First-principles data

r2SCAN+rVV10 gives Pt(MeCp)Me3 adsorbed on bare RuAl(110) (coverage 1.00 per nm², intact) (remark: partly dissociated, with a bond stretched by over 18%; at best metastable, as a reacted form is lower in r2SCAN+rVV10) a length of the shortest adsorbate-to-surface Pt-Al bond of 2.73 angstrom and a length of the shortest adsorbate-to-surface C-Al bond of 2.29 angstrom.